GGA-PBEsol predicts that Ti3WSi8 [C2, No. 5] has a lattice parameter a of 3.497 angstrom, a b-axis length of 13.39 angstrom and a c lattice constant of 7.111 angstrom.